We ran DFT-r2SCAN on a (100)-oriented surface of tetragonal magnesium lanthanum indium silicide (Mg2LaInSi) (I4mm) (4.4 Å film) and found that its mean distance to the nearest neighbour is 2.750 Å, its distance between the film's outermost nuclei is 2.986 Å and its shortest distance between two atoms is 2.656 Å.
We ran DFT-r2SCAN on the (001) surface of Pd6Au5In (Immm) (6.2 Å film) and found that its mean distance to the nearest neighbour is 2.746 Å, its distance between the film's outermost nuclei is 4.386 Å and its shortest distance between two atoms is 2.710 Å.
When the (010) surface of Na2TiNi2S4 (C2/m) (7.0 Å film) is calculated with DFT-PBEsol, the mean distance to the nearest neighbour is 2.316 Å, the distance between the film's outermost nuclei is 5.904 Å and the shortest distance between two atoms is 2.100 Å.
When a (11-20)-oriented surface of hexagonal CaYRh4Sn2 intermetallic (P-6m2) (8.9 Å film) is calculated with DFT-r2SCAN, the mean distance to the nearest neighbour is 2.698 Å, the distance between the film's outermost nuclei is 6.618 Å and the shortest distance between two atoms is 2.614 Å.
We ran DFT-HSE06 on a (100)-oriented surface of orthorhombic zinc phosphide (ZnP2) (Pna21) (18.4 Å film) and found that its mean distance to the nearest neighbour is 2.235 Å, its distance between the film's outermost nuclei is 16.70 Å and its shortest distance between two atoms is 2.168 Å.
When the (10-10) surface of Sc4Rh2AuCu (R-3m) (4.0 Å film) is calculated with DFT-r2SCAN, the mean distance to the nearest neighbour is 2.579 Å, the distance between the film's outermost nuclei is 3.000 Å and the shortest distance between two atoms is 2.402 Å.
We ran DFT-r2SCAN on the (001) surface of Rh2Ni (Pmmn) (15.5 Å film) and found that its mean distance to the nearest neighbour is 2.513 Å, its distance between the film's outermost nuclei is 14.10 Å and its shortest distance between two atoms is 2.468 Å.
We ran DFT-PBEsol on a (001)-oriented surface of monoclinic copper gold telluride (CuAu2Te4) (C2/m) (12.1 Å film) and found that its mean distance to the nearest neighbour is 2.722 Å, its distance between the film's outermost nuclei is 9.514 Å and its shortest distance between two atoms is 2.650 Å.
We ran DFT-r2SCAN on the (001) surface of Zr2O (P42/mnm) (4.9 Å film) and found that its mean distance to the nearest neighbour is 2.108 Å, its distance between the film's outermost nuclei is 3.152 Å and its shortest distance between two atoms is 2.067 Å.
We ran DFT-HSE06 on the (110) surface of RbKMnF6 (F-43m) (8.8 Å film) and found that its mean distance to the nearest neighbour is 2.036 Å, its distance between the film's outermost nuclei is 8.305 Å and its shortest distance between two atoms is 1.785 Å.
When the (11-20) surface of Na4AgI5 (R-3m) (6.7 Å film) is calculated with DFT-HSE06, the mean distance to the nearest neighbour is 3.031 Å, the distance between the film's outermost nuclei is 4.672 Å and the shortest distance between two atoms is 2.789 Å.
We ran DFT-r2SCAN on a (100)-oriented surface of orthorhombic Nb5Ni intermetallic (Cmmm) (9.1 Å film) and found that its mean distance to the nearest neighbour is 2.709 Å, its distance between the film's outermost nuclei is 6.923 Å and its shortest distance between two atoms is 2.565 Å.
We ran HSE06+D3 on a sheet of ZrPt2S2Se4 (Cm) (2 layers) and found that its mean distance to the nearest neighbour is 2.468 Å, its height between the outermost atoms is 9.156 Å and its mean spacing of the layers is 5.947 Å.
We ran DFT-PBEsol on a (11-20)-oriented surface of trigonal CoPt2Ni3 intermetallic (P3m1) (5.3 Å film) and found that its mean distance to the nearest neighbour is 2.415 Å, its distance between the film's outermost nuclei is 4.033 Å and its shortest distance between two atoms is 2.319 Å.
We ran DFT-r2SCAN on a (101)-oriented surface of tetragonal ZrW4Mo5 intermetallic (P4/mmm) (9.3 Å film) and found that its mean distance to the nearest neighbour is 2.640 Å, its distance between the film's outermost nuclei is 8.479 Å and its shortest distance between two atoms is 2.514 Å.
We ran DFT-r2SCAN on a (10-11)-oriented surface of rhombohedral molybdenum oxide (Mo2O3) (R-3c) (9.7 Å film) and found that its mean distance to the nearest neighbour is 1.994 Å, its distance between the film's outermost nuclei is 9.062 Å and its shortest distance between two atoms is 1.852 Å.